[DFT-HSE06] pseudomorphic Si0.5Ge0.5 on Si(001), Ge atom (bonded to 2 Si at 2.40 to 2.65 Å and 2 Ge at 2.45 to 2.51 Å; 2.1 Å from the defect's centre; 4.6 Å into the Si0.5Ge0.5 from the interface) at a Ge vacancy (charge -2; 3.5 Å into the Si0.5Ge0.5 from the interface) in a stack (remark: one small model of the interface): intrinsic-atomic-orbital (IAO) charge of Ge (ground state) = -0.13 e